First-principles data

Q: What does r2SCAN meta-GGA give for an O atom (bonded to 3 In and 1 Ga; 3.78 Å from the defect) at an O vacancy holding one H (charge -1; as H on metal; the missing O was bonded to 1 In and 2 Ga; nearest metals Ga at 1.8 Å, Ga at 2.0 Å, In at 2.4 Å, Ga at 2.8 Å and In at 3.1 Å) in amorphous In-Ga oxide (In:Ga = 2:1) (remark: not checked against measurements; a learned potential made the glass; it may ionize in a larger cell; metals trap two of the electrons, and in HSE06 such forms are almost never as stable as charge +1; without the cell's charged background, about 0.2 eV higher per unit of positive charge; with the core hole its sign may differ)?
A: The initial-state ΔBE(O 1s) vs. the O mean in the defect-free film is -0.01 eV and the initial-state ΔBE(O 1s) vs. the same atom without the defect is -0.02 eV.

Task: estimate the r2SCAN meta-GGA result for an O atom (bonded to 3 In and 1 Ga; 2.72 Å from the defect) at an O vacancy holding two H (charge 0; as two H on metals; the missing O was bonded to 1 In, 1 Ga and 1 Zn; nearest metals Ga at 1.7 Å, Zn at 2.1 Å, In at 2.2 Å, Zn at 3.4 Å and Ga at 3.5 Å) in a-In–Ga–Zn–O with cation ratio In:Ga:Zn = 2:1:2 (remark: not checked against measurements; a learned potential made the glass; with the core hole its sign may differ).
Answer: initial-state ΔBE(O 1s) vs. the O mean in the defect-free film -0.08 eV and initial-state ΔBE(O 1s) vs. the same atom without the defect -0.10 eV

Task: estimate the r2SCAN meta-GGA result for an O atom (bonded to 3 Ga; 3.14 Å from the defect) at an O vacancy holding two H (charge 0; as two H on metals; the missing O was bonded to 3 Ga; nearest metals Ga at 1.7 Å, Ga at 2.1 Å, Ga at 2.9 Å, Ga at 3.2 Å and Ga at 3.5 Å) in Ga2O3 in the amorphous phase (remark: not checked against measurements; a learned potential made the glass; with the core hole its sign may differ).
Answer: initial-state ΔBE(O 1s) vs. the O mean in the defect-free film -0.51 eV and initial-state ΔBE(O 1s) vs. the same atom without the defect 0.22 eV

Q: What does r2SCAN meta-GGA give for an O atom (bonded to 1 Ga and 3 Zn; 2.63 Å from the defect) at interstitial H (charge -1; as H on metal; nearest metals Zn at 1.6 Å, Zn at 1.7 Å, Zn at 2.3 Å, Zn at 2.5 Å and Ga at 2.9 Å) in amorphous gallium zinc oxide with an atomic Ga:Zn ratio of 1:2 (remark: not checked against measurements; a learned potential made the glass; usually not the lowest form at this charge; without the cell's charged background, about 0.2 eV higher per unit of positive charge; with the core hole its sign may differ)?
A: The initial-state ΔBE(O 1s) vs. the O mean in the defect-free film is -0.17 eV and the initial-state ΔBE(O 1s) vs. the same atom without the defect is -0.34 eV.

Task: estimate the r2SCAN meta-GGA result for an O atom (bonded to 1 Ga and 2 Zn; to 1 In, 1 Ga and 2 Zn without the defect; 2.75 Å from the defect) at an O vacancy (charge +2; the missing O was bonded to 1 In and 2 Zn; nearest metals Zn at 2.0 Å, Zn at 2.4 Å, In at 2.7 Å, Ga at 3.1 Å and Ga at 3.5 Å) in a-In–Ga–Zn–O with cation ratio In:Ga:Zn = 1:1:2 (remark: not checked against measurements; a learned potential made the glass; without the cell's charged background, about 0.2 eV higher per unit of positive charge; with the core hole its sign may differ).
Answer: initial-state ΔBE(O 1s) vs. the O mean in the defect-free film 0.28 eV and initial-state ΔBE(O 1s) vs. the same atom without the defect 0.04 eV

Q: What does r2SCAN meta-GGA give for an O atom (bonded to 2 In and 1 Zn; 2.96 Å from the defect) at an O vacancy holding one H (charge -1; as H on metal; the missing O was bonded to 2 In and 2 Zn; nearest metals In at 1.6 Å, In at 2.0 Å, Zn at 2.1 Å, Zn at 3.2 Å and Zn at 3.5 Å) in a-In–Ga–Zn–O with cation ratio In:Ga:Zn = 5:1:3 (remark: not checked against measurements; a learned potential made the glass; metals trap two of the electrons, and in HSE06 such forms are almost never as stable as charge +1; without the cell's charged background, about 0.2 eV higher per unit of positive charge; with the core hole its sign may differ)?
A: The initial-state ΔBE(O 1s) vs. the O mean in the defect-free film is 0.01 eV and the initial-state ΔBE(O 1s) vs. the same atom without the defect is 0.04 eV.

Q: What does r2SCAN meta-GGA give for an O atom (bonded to 4 In; 3.11 Å from the defect) at an O vacancy (charge +2; the missing O was bonded to 4 In; nearest metals In at 2.2 Å, In at 2.5 Å, In at 2.5 Å, In at 2.6 Å and In at 3.1 Å) in a-In–Ga–Zn–O with cation ratio In:Ga:Zn = 4:1:1 (remark: not checked against measurements; a learned potential made the glass; without the cell's charged background, about 0.2 eV higher per unit of positive charge; with the core hole its sign may differ)?
A: The initial-state ΔBE(O 1s) vs. the O mean in the defect-free film is 0.59 eV and the initial-state ΔBE(O 1s) vs. the same atom without the defect is 0.38 eV.

Q: What does PBEsol on HSE06 geometries give for the model's only O atom bonded to two Al in the amorphous Al2O3 in a stack of a-Al2O3/a-In3GaZn2O8 stack (remark: atoms' shifts narrowly missed their lab check; one small model of the interface)?
A: The O 1s initial-state CLS with respect to the average line position in the a-Al2O3 interior is -0.96 eV.

Q: What does r2SCAN meta-GGA give for an O atom (bonded to 2 In and 1 Ga; 3.98 Å from the defect) at interstitial H (charge -1; as H on metal; nearest metals In at 1.8 Å, Ga at 2.5 Å, Zn at 2.7 Å, In at 3.0 Å and Ga at 3.1 Å) in a-In–Ga–Zn–O with cation ratio In:Ga:Zn = 3:2:1 (remark: not checked against measurements; a learned potential made the glass; usually not the lowest form at this charge; without the cell's charged background, about 0.2 eV higher per unit of positive charge; with the core hole its sign may differ)?
A: The initial-state ΔBE(O 1s) vs. the O mean in the defect-free film is -0.28 eV and the initial-state ΔBE(O 1s) vs. the same atom without the defect is -0.08 eV.

Q: What does r2SCAN meta-GGA give for an O atom (bonded to 2 In and 2 Ga; 2.97 Å from the defect) at interstitial H (charge +1; as a hydroxyl; nearest metals Ga at 2.4 Å, Ga at 2.5 Å, Ga at 3.2 Å, Ga at 3.2 Å and In at 3.5 Å) in a-In–Ga–Zn–O with cation ratio In:Ga:Zn = 2:3:1 (remark: not checked against measurements; a learned potential made the glass; includes a lasting rearrangement of the glass; without the cell's charged background, about 0.2 eV higher per unit of positive charge; with the core hole its sign may differ)?
A: The initial-state ΔBE(O 1s) vs. the O mean in the defect-free film is -0.03 eV and the initial-state ΔBE(O 1s) vs. the same atom without the defect is 0.11 eV.

Q: What does r2SCAN meta-GGA give for an O atom (bonded to 4 Zn; 2.93 Å from the defect) at an O vacancy with one H 2.8 Å away (charge -1; as H on metal; the missing O was bonded to 1 Ga and 2 Zn; the metals nearest to the vacant site are Zn at 1.5 Å, Ga at 1.6 Å, Zn at 1.9 Å, Zn at 3.2 Å and Zn at 3.5 Å) in amorphous gallium zinc oxide with an atomic Ga:Zn ratio of 1:5 (remark: not checked against measurements; a learned potential made the glass; metals trap two of the electrons, and in HSE06 such forms are almost never as stable as charge +1; without the cell's charged background, about 0.2 eV higher per unit of positive charge; with the core hole its sign may differ)?
A: The initial-state ΔBE(O 1s) vs. the O mean in the defect-free film is -0.04 eV and the initial-state ΔBE(O 1s) vs. the same atom without the defect is -0.43 eV.

Task: estimate the r2SCAN meta-GGA result for an O atom (bonded to 2 Ga and 1 Zn; 2.86 Å from the defect) at an O vacancy holding one H (charge -1; as H on metal; the missing O was bonded to 2 Ga and 1 Zn; nearest metals Ga at 1.2 Å, Ga at 1.8 Å, Zn at 2.1 Å, Ga at 3.4 Å and Ga at 3.7 Å) in amorphous gallium zinc oxide with an atomic Ga:Zn ratio of 1:1 (remark: not checked against measurements; a learned potential made the glass; metals trap two of the electrons; without the cell's charged background, about 0.2 eV higher per unit of positive charge; with the core hole its sign may differ).
Answer: initial-state ΔBE(O 1s) vs. the O mean in the defect-free film 0.07 eV and initial-state ΔBE(O 1s) vs. the same atom without the defect -0.12 eV

Task: estimate the r2SCAN meta-GGA result for an O atom (bonded to 3 In and 1 Zn; 3.53 Å from the defect) at an O vacancy (charge +2; the missing O was bonded to 2 In and 2 Zn; nearest metals In at 2.2 Å, Zn at 2.5 Å, Zn at 2.5 Å, Zn at 2.9 Å and Zn at 3.2 Å) in a-In–Ga–Zn–O with cation ratio In:Ga:Zn = 5:1:6 (remark: not checked against measurements; a learned potential made the glass; includes a lasting rearrangement of the glass; without the cell's charged background, about 0.2 eV higher per unit of positive charge; with the core hole its sign may differ).
Answer: initial-state ΔBE(O 1s) vs. the O mean in the defect-free film -0.12 eV and initial-state ΔBE(O 1s) vs. the same atom without the defect -0.09 eV

Task: estimate the r2SCAN meta-GGA result for an O atom (neighbours Zn at 2.02 Å (which has 5 O), In at 2.17 Å (5 O), In at 2.18 Å (5 O), Zn at 2.29 Å (4 O); 2.66 Å from the defect) at an O vacancy (charge 0; the missing O was bonded to 2 In and 2 Zn; nearest metals In at 1.7 Å, In at 2.0 Å, Zn at 2.1 Å, Zn at 2.5 Å and In at 3.6 Å) in amorphous indium zinc oxide with an atomic In:Zn ratio of 1:1 (remark: not checked against measurements; a learned potential made the glass; with the core hole its sign may differ).
Answer: initial-state ΔBE(O 1s) vs. the O mean in the defect-free film 0.21 eV and initial-state ΔBE(O 1s) vs. the same atom without the defect 0.57 eV

Task: estimate the r2SCAN meta-GGA result for an O atom (of a hydroxyl; neighbours Zn at 1.99 Å (which has 4 O), Ga at 2.01 Å (4 O), Zn at 2.25 Å (4 O); H at 0.992 Å; 0.99 Å from the defect) at interstitial H (charge +1; as a hydroxyl; nearest metals Zn at 2.4 Å, Ga at 2.4 Å, Zn at 2.6 Å, In at 2.7 Å and Ga at 3.3 Å) in a-In–Ga–Zn–O with cation ratio In:Ga:Zn = 1:1:4 (remark: not checked against measurements; a learned potential made the glass; includes a lasting rearrangement of the glass; without the cell's charged background, about 0.2 eV higher per unit of positive charge; with the core hole its sign may differ).
Answer: initial-state ΔBE(O 1s) vs. the O mean in the defect-free film 0.96 eV and initial-state ΔBE(O 1s) vs. the same atom without the defect 1.44 eV

Task: estimate the r2SCAN meta-GGA result for an O atom (bonded to 1 In, 2 Ga and 1 Zn; 3.51 Å from the defect) at interstitial H (charge +1; as a hydroxyl; nearest metals Zn at 2.3 Å, Ga at 2.5 Å, Ga at 2.6 Å, In at 2.6 Å and In at 2.9 Å) in amorphous In-Ga-Zn oxide (In:Ga:Zn = 2:1:3) (remark: not checked against measurements; a learned potential made the glass; without the cell's charged background, about 0.2 eV higher per unit of positive charge; with the core hole its sign may differ).
Answer: initial-state ΔBE(O 1s) vs. the O mean in the defect-free film 0.37 eV and initial-state ΔBE(O 1s) vs. the same atom without the defect 0.07 eV

Task: estimate the r2SCAN meta-GGA result for an O atom (bonded to 3 Ga and 1 Zn; 2.43 Å from the defect) at an O vacancy holding one H (charge -1; as H on metal; the missing O was bonded to 2 In and 1 Zn; nearest metals In at 1.8 Å, In at 1.9 Å, Zn at 2.2 Å, Ga at 2.8 Å and Ga at 3.0 Å) in amorphous InGaZnO4 (remark: not checked against measurements; a learned potential made the glass; the structure isn't a minimum in HSE06; it may ionize in a larger cell; metals trap two of the electrons, and in HSE06 such forms are almost never as stable as charge +1; without the cell's charged background, about 0.2 eV higher per unit of positive charge; with the core hole its sign may differ).
Answer: initial-state ΔBE(O 1s) vs. the O mean in the defect-free film 0.26 eV and initial-state ΔBE(O 1s) vs. the same atom without the defect -0.35 eV

Q: What does r2SCAN meta-GGA give for an O atom (bonded to 4 In; 2.66 Å from the defect) at an O vacancy (charge +2; the missing O was bonded to 4 In; nearest metals In at 2.4 Å, In at 2.4 Å, In at 2.5 Å, In at 2.6 Å and Zn at 3.7 Å) in amorphous indium zinc oxide with an atomic In:Zn ratio of 5:1 (remark: not checked against measurements; a learned potential made the glass; without the cell's charged background, about 0.2 eV higher per unit of positive charge; with the core hole its sign may differ)?
A: The initial-state ΔBE(O 1s) vs. the O mean in the defect-free film is 0.84 eV and the initial-state ΔBE(O 1s) vs. the same atom without the defect is 0.45 eV.

Q: What does r2SCAN meta-GGA give for an O atom (bonded to 3 In and 1 Zn; 3.74 Å from the defect) at an O vacancy holding two H (charge 0; as two H on metals; the missing O was bonded to 2 In and 1 Ga; nearest metals In at 1.8 Å, In at 2.1 Å, Ga at 2.9 Å, In at 3.2 Å and In at 3.5 Å) in a-In–Ga–Zn–O with cation ratio In:Ga:Zn = 10:1:1 (remark: not checked against measurements; a learned potential made the glass; with the core hole its sign may differ)?
A: The initial-state ΔBE(O 1s) vs. the O mean in the defect-free film is 0.18 eV and the initial-state ΔBE(O 1s) vs. the same atom without the defect is -0.02 eV.

Q: What does r2SCAN meta-GGA give for an O atom (bonded to 1 In and 3 Zn; 2.62 Å from the defect) at an O vacancy (charge 0; the missing O was bonded to 1 In and 3 Zn; nearest metals Zn at 1.8 Å, Zn at 1.9 Å, In at 2.2 Å, Zn at 2.8 Å and Zn at 3.4 Å) in amorphous indium zinc oxide with an atomic In:Zn ratio of 1:3 (remark: not checked against measurements; a learned potential made the glass; with the core hole its sign may differ)?
A: The initial-state ΔBE(O 1s) vs. the O mean in the defect-free film is 0.09 eV and the initial-state ΔBE(O 1s) vs. the same atom without the defect is 0.23 eV.

Q: What does r2SCAN meta-GGA give for an O atom (bonded to 3 Ga; 2.82 Å from the defect) at an O vacancy holding one H (charge -1; as H on metal; the missing O was bonded to 3 Ga; nearest metals Ga at 1.6 Å, Ga at 1.7 Å, Ga at 2.1 Å, Ga at 3.2 Å and Ga at 3.6 Å) in amorphous Ga-Zn oxide (Ga:Zn = 5:1) (remark: not checked against measurements; a learned potential made the glass; metals trap two of the electrons; without the cell's charged background, about 0.2 eV higher per unit of positive charge; with the core hole its sign may differ)?
A: The initial-state ΔBE(O 1s) vs. the O mean in the defect-free film is -0.36 eV and the initial-state ΔBE(O 1s) vs. the same atom without the defect is -0.17 eV.

Task: estimate the r2SCAN meta-GGA result for an O atom (bonded to 1 In and 2 Ga; 3.10 Å from the defect) at an O vacancy (charge 0; the missing O was bonded to 1 In and 2 Ga; nearest metals In at 1.7 Å, Ga at 1.8 Å, Ga at 2.8 Å, Ga at 3.1 Å and In at 3.3 Å) in amorphous indium gallium oxide with an atomic In:Ga ratio of 1:2 (remark: not checked against measurements; a learned potential made the glass; includes a lasting rearrangement of the glass; with the core hole its sign may differ).
Answer: initial-state ΔBE(O 1s) vs. the O mean in the defect-free film -0.57 eV and initial-state ΔBE(O 1s) vs. the same atom without the defect -0.28 eV

Q: What does r2SCAN meta-GGA give for an O atom (bonded to 3 In; 2.69 Å from the defect) at an O vacancy with one H 2.6 Å away (charge -1; as H on metal; the missing O was bonded to 4 In; the metals nearest to the vacant site are In at 1.8 Å, In at 2.1 Å, In at 2.3 Å, In at 3.0 Å and In at 3.9 Å) in In2O3 in the amorphous phase (remark: not checked against measurements; a learned potential made the glass; it may ionize in a larger cell; metals trap two of the electrons, and in HSE06 such forms are almost never as stable as charge +1; without the cell's charged background, about 0.2 eV higher per unit of positive charge; with the core hole its sign may differ)?
A: The initial-state ΔBE(O 1s) vs. the O mean in the defect-free film is -0.20 eV and the initial-state ΔBE(O 1s) vs. the same atom without the defect is 0.11 eV.

Task: estimate the r2SCAN meta-GGA result for an O atom (bonded to 3 In and 1 Ga; 3.47 Å from the defect) at an O vacancy with one H 2.2 Å away (charge -1; as H on metal; the missing O was bonded to 4 In; the metals nearest to the vacant site are In at 1.8 Å, In at 2.0 Å, In at 2.4 Å, In at 2.6 Å and In at 3.7 Å) in amorphous In-Ga-Zn oxide (In:Ga:Zn = 3:1:1) (remark: not checked against measurements; a learned potential made the glass; it may ionize in a larger cell; metals trap two of the electrons, and in HSE06 such forms are almost never as stable as charge +1; without the cell's charged background, about 0.2 eV higher per unit of positive charge; with the core hole its sign may differ).
Answer: initial-state ΔBE(O 1s) vs. the O mean in the defect-free film 0.46 eV and initial-state ΔBE(O 1s) vs. the same atom without the defect -0.09 eV

Q: What does r2SCAN meta-GGA give for an O atom (bonded to 2 In and 2 Zn; 3.52 Å from the defect) at an O vacancy with one H 2.6 Å away (charge -1; as H on metal; the missing O was bonded to 2 In and 2 Zn; the metals nearest to the vacant site are Zn at 1.6 Å, In at 1.9 Å, In at 2.1 Å, Zn at 2.5 Å and Zn at 3.5 Å) in a-In–Ga–Zn–O with cation ratio In:Ga:Zn = 2:1:1 (remark: not checked against measurements; a learned potential made the glass; metals trap two of the electrons, and in HSE06 such forms are almost never as stable as charge +1; without the cell's charged background, about 0.2 eV higher per unit of positive charge; with the core hole its sign may differ)?
A: The initial-state ΔBE(O 1s) vs. the O mean in the defect-free film is 0.23 eV and the initial-state ΔBE(O 1s) vs. the same atom without the defect is 0.04 eV.

Q: What does r2SCAN meta-GGA give for an O atom (bonded to 3 Ga; 2.99 Å from the defect) at interstitial H (charge +1; as a hydroxyl; nearest metals Ga at 2.3 Å, Ga at 2.5 Å, In at 2.5 Å, Ga at 2.6 Å and Ga at 3.0 Å) in amorphous indium gallium oxide with an atomic In:Ga ratio of 1:5 (remark: not checked against measurements; a learned potential made the glass; without the cell's charged background, about 0.2 eV higher per unit of positive charge; with the core hole its sign may differ)?
A: The initial-state ΔBE(O 1s) vs. the O mean in the defect-free film is 0.06 eV and the initial-state ΔBE(O 1s) vs. the same atom without the defect is 0.06 eV.

Q: What does r2SCAN meta-GGA give for an O atom (bonded to 1 In and 3 Zn; 3.84 Å from the defect) at an O vacancy (charge +2; the missing O was bonded to 2 In and 2 Zn; nearest metals Zn at 2.0 Å, In at 2.4 Å, Zn at 2.6 Å, In at 2.9 Å and Zn at 3.3 Å) in amorphous indium zinc oxide with an atomic In:Zn ratio of 1:5 (remark: not checked against measurements; a learned potential made the glass; without the cell's charged background, about 0.2 eV higher per unit of positive charge; with the core hole its sign may differ)?
A: The initial-state ΔBE(O 1s) vs. the O mean in the defect-free film is -0.22 eV and the initial-state ΔBE(O 1s) vs. the same atom without the defect is -0.15 eV.

Q: What does r2SCAN meta-GGA give for an O atom (of a hydroxyl; neighbours In at 2.16 Å (which has 5 O), In at 2.24 Å (5 O), In at 2.65 Å (5 O); H at 0.974 Å; 0.97 Å from the defect) at an O vacancy holding two H (charge +2; as one H on metal and a hydroxyl; the missing O was bonded to 2 In, 1 Ga and 1 Zn; nearest metals Zn at 2.0 Å, In at 2.2 Å, In at 2.3 Å, Ga at 2.5 Å and In at 3.4 Å) in amorphous In-Ga-Zn oxide (In:Ga:Zn = 1:2:1) (remark: not checked against measurements; a learned potential made the glass; without the cell's charged background, about 0.2 eV higher per unit of positive charge; with the core hole its sign may differ)?
A: The initial-state ΔBE(O 1s) vs. the O mean in the defect-free film is 1.45 eV and the initial-state ΔBE(O 1s) vs. the same atom without the defect is 2.02 eV.

Q: What does r2SCAN meta-GGA give for an O atom (bonded to 2 Ga and 1 Zn; 2.78 Å from the defect) at an O vacancy holding two H (charge 0; as two H on metals; the missing O was bonded to 2 Ga and 1 Zn; nearest metals Ga at 2.0 Å, Zn at 2.0 Å, Ga at 2.3 Å, Ga at 3.2 Å and Ga at 3.2 Å) in amorphous gallium zinc oxide with an atomic Ga:Zn ratio of 2:1 (remark: not checked against measurements; a learned potential made the glass; with the core hole its sign may differ)?
A: The initial-state ΔBE(O 1s) vs. the O mean in the defect-free film is -0.22 eV and the initial-state ΔBE(O 1s) vs. the same atom without the defect is -0.05 eV.

Q: What does r2SCAN meta-GGA give for an O atom (bonded to 2 Ga and 1 Zn; 3.14 Å from the defect) at an O vacancy (charge +2; the missing O was bonded to 3 Ga; nearest metals Ga at 1.9 Å, Ga at 2.1 Å, Ga at 2.4 Å, Ga at 3.3 Å and Ga at 3.3 Å) in amorphous In-Ga-Zn oxide (In:Ga:Zn = 1:3:2) (remark: not checked against measurements; a learned potential made the glass; includes a lasting rearrangement of the glass; without the cell's charged background, about 0.2 eV higher per unit of positive charge; with the core hole its sign may differ)?
A: The initial-state ΔBE(O 1s) vs. the O mean in the defect-free film is 0.37 eV and the initial-state ΔBE(O 1s) vs. the same atom without the defect is 0.21 eV.

Q: What does r2SCAN meta-GGA give for an O atom (bonded to 2 Ga and 1 Zn; 2.54 Å from the defect) at an O vacancy holding one H (charge +1; as H on metal; the missing O was bonded to 3 Ga and 1 Zn; nearest metals Ga at 1.8 Å, Ga at 2.0 Å, Ga at 2.4 Å, Zn at 2.6 Å and Ga at 3.6 Å) in amorphous In-Ga-Zn oxide (In:Ga:Zn = 1:4:1) (remark: not checked against measurements; a learned potential made the glass; without the cell's charged background, about 0.2 eV higher per unit of positive charge; with the core hole its sign may differ)?
A: The initial-state ΔBE(O 1s) vs. the O mean in the defect-free film is 0.26 eV and the initial-state ΔBE(O 1s) vs. the same atom without the defect is 0.35 eV.

Q: What does r2SCAN meta-GGA give for an O atom (bonded to 2 In and 1 Zn; 3.38 Å from the defect) at interstitial H (charge -1; as a hydroxyl; nearest metals Ga at 2.6 Å, In at 2.7 Å, In at 2.7 Å, Zn at 2.8 Å and Zn at 2.8 Å) in a-In–Ga–Zn–O with cation ratio In:Ga:Zn = 3:1:2 (remark: not checked against measurements; a learned potential made the glass; metals trap two of the electrons, and in HSE06 such forms are almost never as stable as charge +1; includes a lasting rearrangement of the glass; without the cell's charged background, about 0.2 eV higher per unit of positive charge; with the core hole its sign may differ)?
A: The initial-state ΔBE(O 1s) vs. the O mean in the defect-free film is -0.15 eV and the initial-state ΔBE(O 1s) vs. the same atom without the defect is -0.01 eV.